DFT results

With HSE06, we obtain for MgVSi₂O₆ in C2/c a calculated band gap of 3.10 eV.
Calculations on KCuPuSe₃ in Cmcm with r²SCAN+rVV10 yield a nearest-neighbour Cu–Se distance of 2.41 Å, a nearest-neighbour Pu–Se distance of 2.82 Å and a nearest-neighbour K–Se distance of 3.28 Å.
Calculations on Hf₄AuInC₂ in P6̄m2 with r²SCAN yield a wavelength of the reflectance dip of 470 nm and a reflectivity at the bottom of the spectral dip of 38 %.
Calculations on C10H20O6 in P21 with r²SCAN+SOC yield a spin splitting of the valence band of 0.00 meV and a conduction-band spin splitting of 0.00 meV.